First-principles data

We ran CCSD(T)//PBE0-D3(BJ) on the gas-phase reaction AlH(CH3)Br → AlHBr + CH3 (remark: not checked against measurements) and found that its reaction enthalpy at 298 K is 342.7 kJ/mol. We ran ωB97M(2)//PBE0-D3(BJ) on the gas-phase reaction AsH2(OEt) → AsH2(OH) + C2H4 (remark: not checked against measurements) and found that its reaction enthalpy at 298 K is 70.8 kJ/mol. When the gas-phase reaction WF5 → WF4 + F is calculated with RPBE//PBE0-D3(BJ), the reaction enthalpy at 298 K is 447.9 kJ/mol. When the gas-phase reaction Sn(iPr)(NMe2)3 + H2O → Sn(iPr)(NMe2)2(OH) + HNMe2 is calculated with r2SCAN-D4//PBE0-D3(BJ) (remark: not checked against measurements), the reaction enthalpy at 298 K is -32.3 kJ/mol. We ran ωB97M-V//PBE0-D3(BJ) on the gas-phase reaction CH3CH2CH2CH2CH3 → CH3CH2CH2CHCH2 + H2 (remark: not checked against measurements) and found that its reaction enthalpy at 298 K is 131.6 kJ/mol. When the gas-phase oxidative addition RhCp + Si2H6 → Rh(SiH3)2Cp is calculated with PW6B95-D3(BJ)//ωB97X-D3(BJ) (remark: the same calculation in ωB97M-V missed its lab check on transition metals' reaction enthalpies), the reaction enthalpy at 298 K is -204.9 kJ/mol. When the gas-phase reaction SiCl(CH3)3 + SiH3NHSiH3 → Si(CH3)3(N(SiH3)2) + HCl (second reactant: a molecular model of an imide bridge; surface modeled: silicon nitride) is calculated with PBE0-D3(BJ)//ωB97X-D3(BJ) (remark: not checked against measurements), the reaction enthalpy at 298 K is 38.0 kJ/mol. We ran PBE0-D3(BJ) on the gas-phase reaction Ge(OiPr)4 + NH3 → Ge(NH2)(OiPr)3 + iPrOH (remark: not checked against measurements) and found that its reaction enthalpy at 298 K is 26.3 kJ/mol and its reaction entropy at 298 K and 1 bar is 46 J/(mol K). When the gas-phase silylation Rh(EtCp)(CO)2 + SiH4 → Rh(SiH3)(CO)2 + EtCpH (EtCpH: 1-ethylcyclopentadiene) is calculated with PBE0-D3(BJ)//ωB97X-D3(BJ) (remark: not checked against measurements), the reaction enthalpy at 298 K is 123.2 kJ/mol. When the formation of Nb(SiH₂F)F₄ from NbF₅ and SiH₂ via gas-phase insertion is calculated with ωB97M-V//ωB97X-D3(BJ) (remark: this method missed its lab check on transition metals' reaction enthalpies), the reaction enthalpy at 298 K is -186.2 kJ/mol, the Gibbs energy of reaction at 100 °C and 1 bar is -134.1 kJ/mol, the Gibbs energy of reaction at 200 °C and 1 bar is -119.7 kJ/mol, the Gibbs energy of reaction at 300 °C and 1 bar is -105.4 kJ/mol and the Gibbs energy of reaction at 400 °C and 1 bar is -91.2 kJ/mol. We ran ωB97M(2)//PBE0-D3(BJ) on the gas-phase reaction SbH2(NHtBu) → SbH + tBuNH2 (remark: not checked against measurements) and found that its reaction enthalpy at 298 K is 76.0 kJ/mol. When the gas-phase reaction Al(CH3O)Cl2 → Al(CH3O)Cl + Cl is calculated with CCSD(T)//PBE0-D3(BJ) (remark: not checked against measurements), the reaction enthalpy at 298 K is 485.9 kJ/mol. When the gas-phase reaction ZrCl3(NHiPr) → ZrHCl3 + HN=CMe2 is calculated with r2SCAN-D4//PBE0-D3(BJ) (remark: not checked against measurements), the reaction enthalpy at 298 K is 218.5 kJ/mol. When the gas-phase reaction CH3CH(CH3)CHC(CH3)CH3 → CH3C(CH3)CHC(CH3)CH3 + H is calculated with ωB97M-V//PBE0-D3(BJ) (remark: not checked against measurements), the reaction enthalpy at 298 K is 354.0 kJ/mol. We ran ωB97M-V//PBE0-D3(BJ) on the gas-phase reaction Bi(OEt)3 → Bi(OH)(OEt)2 + C2H4 (remark: not checked against measurements) and found that its reaction enthalpy at 298 K is 54.1 kJ/mol, its Gibbs energy of reaction at 298 K and 1 bar is 7 kJ/mol, its Gibbs energy of reaction at 500 K and 1 bar is -28 kJ/mol and its Gibbs energy of reaction at 700 K and 1 bar is -62 kJ/mol. We ran ωB97M(2)//PBE0-D3(BJ) on the gas-phase reaction GeCl3(NHiPr) → GeCl3(NH2) + propene (remark: not checked against measurements) and found that its reaction enthalpy at 298 K is 74.8 kJ/mol. We ran CCSD(T)//ωB97X-D3(BJ) on the gas-phase reaction CuCl + CH₃OH → Cu(CH₃O) + HCl (remark: the same calculation in ωB97M-V missed its lab check on transition metals' reaction enthalpies) and found that its reaction enthalpy at 298 K is 125.5 kJ/mol. We ran CCSD(T)//PBE0-D3(BJ) on the gas-phase reaction Al(OtBu)3 + NH3 → Al(NH2)(OtBu)2 + tBuOH (remark: not checked against measurements) and found that its reaction enthalpy at 298 K is 51.8 kJ/mol. We ran ωB97M(2)//PBE0-D3(BJ) on the gas-phase reaction Al(iPr-amd)I2 → Al(CH3)I2 + CH3CH(CH3)NC(CH3)NCHCH3 (iPr-amd: N,N'-diisopropylacetamidinate) (remark: not checked against measurements) and found that its reaction enthalpy at 298 K is 290.2 kJ/mol. We ran ωB97M-V//PBE0-D3(BJ) on the gas-phase reaction Nb((CH3)3CN)(N(CH3)2)3 → Nb(CH3C(CH3)N)(N(CH3)2)3 + CH3 (remark: not checked against measurements) and found that its reaction enthalpy at 298 K is 275.8 kJ/mol. We ran PBE0-D3(BJ)//ωB97X-D3(BJ) on the gas-phase ligand exchange WH2Cp2 + Al(CH3)2Cl → WHCp2Cl + AlH(CH3)2 (remark: not checked against measurements) and found that its reaction enthalpy at 298 K is 107.6 kJ/mol. We ran PBE0-D3(BJ)//ωB97X-D3(BJ) on the gas-phase reaction SiH₂I₂ + CH₃OH → SiH₂IOCH₃ + HI and found that its reaction enthalpy at 298 K is -17.8 kJ/mol. We ran ωB97M(2)//PBE0-D3(BJ) on the gas-phase reaction Ti(iBu)Cl3 → TiHCl3 + Me2C=CH2 (remark: not checked against measurements) and found that its reaction enthalpy at 298 K is 133.0 kJ/mol. When the gas-phase reaction CH3CH(CH3)CHC(CH3)CH3 → Hdmpd + H2 (Hdmpd: 2,4-dimethyl-1,3-pentadiene) is calculated with optB88-vdW//PBE0-D3(BJ) (remark: not checked against measurements), the reaction enthalpy at 298 K is 97.8 kJ/mol. When the gas-phase oxidative addition Ir(C2H4)(acac) + NH3 → IrH(C2H4)(acac)(NH2) (acac: acetylacetonate) is calculated with PW6B95-D3(BJ)//ωB97X-D3(BJ) (remark: the same calculation in ωB97M-V missed its lab check on transition metals' reaction enthalpies), the reaction enthalpy at 298 K is -109.4 kJ/mol. When the gas-phase reaction Ru(EtCp)(dmpd) + H2 → Ru(EtCp)H + Hdmpd (dmpd: 2,4-dimethylpentadienyl) is calculated with ωB97M-V//PBE0-D3(BJ) (remark: not checked against measurements; unsure, as CCSD(T) disagrees), the reaction enthalpy at 298 K is 268.9 kJ/mol, the Gibbs energy of reaction at 298 K and 1 bar is 233 kJ/mol, the Gibbs energy of reaction at 500 K and 1 bar is 210 kJ/mol and the Gibbs energy of reaction at 700 K and 1 bar is 189 kJ/mol. When the gas-phase reaction Bi(NHtBu)3 → Bi(NH2)(NHtBu)2 + Me2C=CH2 is calculated with ωB97M(2)//PBE0-D3(BJ) (remark: not checked against measurements), the reaction enthalpy at 298 K is 71.8 kJ/mol. When the gas-phase reaction H2O + cyclo[CH2SiH2CH2SiH2] → CH3SiH2CH2SiH2OH (second reactant: a molecular model of a carbosilane ring of two Si; surface modeled: a low-k organosilicate) is calculated with CCSD(T)//ωB97X-D3(BJ) (remark: not checked against measurements), the reaction enthalpy at 298 K is -173.4 kJ/mol. When the gas-phase reaction In(OEt)3 → In(OH)(OEt)2 + C2H4 is calculated with ωB97M(2)//PBE0-D3(BJ) (remark: not checked against measurements), the reaction enthalpy at 298 K is 54.5 kJ/mol. We ran RPBE//PBE0-D3(BJ) on the gas-phase reaction SiBr4 → SiBr3 + Br and found that its reaction enthalpy at 298 K is 315.7 kJ/mol. We ran rev-vdW-DF2//PBE0-D3(BJ) on the gas-phase reaction Al(CH3CH(CH2)CH3)2Cl → AlH(CH3CH(CH2)CH3)Cl + CH3C(CH2)CH3 (remark: the same calculation in ωB97M-V missed its lab check) and found that its reaction enthalpy at 298 K is 98.4 kJ/mol. We ran RPBE//PBE0-D3(BJ) on the gas-phase reaction Al(CH3O)I2 → AlHI2 + HCHO (remark: not checked against measurements) and found that its reaction enthalpy at 298 K is 177.3 kJ/mol.